{"compound": "Tl2O", "space_group": "R-3m", "method": "rev-vdW-DF2", "remark": "doubtful", "average electron effective mass [m_0]": 0.16}
{"compound": "Ba2MnZnO2SeS", "space_group": "P3m1, No. 156", "system": "fixed Sr2MnZnO2SeS cell", "method": "r2SCAN meta-GGA", "net magnetic moment μ [Bohr magnetons per atom]": 0.62}
{"compound": "ordered NbWS3.5Se0.5", "space_group": "P3m1, No. 156", "method": "DFT-LDA", "computed Eg [eV]": 0.00}
{"compound": "LaY2Lu3O9", "space_group": "Cm", "method": "DFT (PBEsol)", "volume per atom [Å³/atom]": 13.5}
{"compound": "bismuth sulphide", "space_group": "P31c, No. 159", "method": "DFT-LDA", "computed Eg [eV]": 0.88, "experimental value": "Bi2S3 (Pnma): band gap = 1.33 eV"}
{"compound": "CaIrO3-type gallium sesquioxide", "space_group": "Cmcm, No. 63", "method": "r2SCAN meta-GGA", "hole eff. mass (directional harmonic avg.) [m_0]": 1.231}
{"compound": "C3H6Se", "space_group": "P21/c, No. 14", "method": "DD-r²SCANH", "computed Eg [eV]": 5.78}
{"compound": "Ca3SnF2", "space_group": "Cmcm, No. 63", "system": "at 1 GPa", "method": "DFT (PBEsol)", "remark": "doubtful", "hole eff. mass (directional harmonic avg.) [m_0]": 0.970}
{"compound": "ZnAl2HfN4", "space_group": "Pm", "method": "r2SCAN meta-GGA", "volume per atom [Å³/atom]": 11.9}
{"compound": "ordered LaRh2Ga0.5Al1.5", "space_group": "P-4m2, No. 115", "method": "HSE06 hybrid DFT", "E_f [eV per atom]": -1.06}
{"compound": "BaSn7P10", "space_group": "P1, No. 1", "method": "SCAN", "remark": "doubtful: it includes the strain energy of another functional's geometry", "E_f [eV per atom]": -0.09}
{"compound": "alpha-quartz GeO2", "space_group": "P3121", "method": "HSE06 hybrid DFT", "computed min. direct gap [eV]": 5.631, "experimental value": "band gap = 6.6 eV (hexagonal, quartz type)"}
{"compound": "YCo2Zn", "space_group": "Pmma, No. 51", "method": "r2SCAN meta-GGA", "net magnetic moment μ [Bohr magnetons per atom]": 0.75}
{"compound": "MgZn2Cl6", "space_group": "C2/m, No. 12", "system": "-0.75% isotropic strain within the (001) plane", "method": "r2SCAN meta-GGA", "remark": "doubtful", "hole eff. mass (directional harmonic avg.) [m_0]": 1.153}
{"compound": "Mo3VSe8", "space_group": "Pmm2", "method": "r²SCAN+rVV10", "density ρ [g/cc]": 6.571, "mean NN distance [Å]": 2.507, "lattice parameter along the a axis [Å]": 3.309, "cell length b [Å]": 12.90, "c lattice constant [Å]": 5.744, "average distance from the Se site to its 3 nearest neighbors [Å]": 2.514}
{"compound": "ordered InAs0.5Sb0.5", "space_group": "Ima2, No. 46", "method": "MS1", "remark": "doubtful: it includes the strain energy of another functional's geometry", "E_f [eV per atom]": -0.17}